{"compound": "reduced-density amorphous InGaZnO4 (ρ = 5.24 g cm⁻³)", "system": "Ga atom (bonded to 4 O at 1.83 to 1.92 Å), defect-free, melt-quenched sample 6", "method": "HSE06 on r2SCAN geometries", "remark": "such values missed their lab check; a learned potential made the glass; the sign means little, as η is near 1", "C_Q(⁷¹Ga) [MHz]": 13.7}
{"compound": "amorphous phase of In-Ga-Zn-O with 1:3:2 cation stoichiometry", "system": "Ga atom (bonded to 5 O; 3.91 Å from the defect) at an O vacancy (charge 0; the missing O was bonded to 2 In, 1 Ga and 1 Zn; nearest metals In at 1.4 Å, Ga at 1.6 Å, In at 2.5 Å, Zn at 2.6 Å and Ga at 3.7 Å)", "method": "r²SCAN", "remark": "such values missed their lab check; a learned potential made the glass; the sign means little, as η is near 1", "C_Q(⁷¹Ga) [MHz]": -10.8, "asymmetry η_Q of the quadrupole coupling tensor": 0.90}